Simulation summary

Task: estimate the GGA-PBE result for Hf2Ti2AlN3 (P63/mmc).
Answer: volume per atom 13 Å³ per atom

Task: estimate the GFN1-xTB (tight binding) result for ordered Al0.75In0.25P (P-43m).
Answer: volume per atom 23 Å³ per atom